Simulation summary

Formula & Symmetry & Theory & Result \\
\hline
La$_3$YNi$_4$O$_{10}$ & Pm & HSE06 & mean distance from La to its 8 nearest neighbours 2.517 Å; mean distance from Y to its 8 nearest neighbours 2.453 Å \\
Sr2LaMg3Pd6Hg3 & F222 & r2SCAN & mean distance from La to its 8 nearest neighbours 3.218 Å \\
LaTaO4 & P2/c & HSE06 & mean distance from La to its 8 nearest neighbours 2.512 Å \\
LaWO$_4$ & C2/c & r2SCAN & mean distance from La to its 8 nearest neighbours 2.504 Å \\
LaBiIn$_2$O$_6$ & Pmn2$_1$ & HSE06 & mean distance from La to its 8 nearest neighbours 2.605 Å \\
LaYNi$_2$O$_5$ & Pm & HSE06 & mean distance from La to its 8 nearest neighbours 2.495 Å; mean distance from Y to its 8 nearest neighbours 2.436 Å \\